Simulation summary

| Formula | Symmetry | Theory | Remark | Result |
|---|---|---|---|---|
| weberite-type Ag2Te2O7 | - | HSE06+SOC | The holes are so heavy that they may hop rather than move in bands, which the calculation assumes | undoped Seebeck coefficient (600 K) -494 μV/K; undoped Seebeck coefficient (900 K) -349 μV/K |
| anti-ThCr2Si2-type BiEr2O2 | I4/mmm | r2SCAN | - | daylight through a 10 nm film 82 % |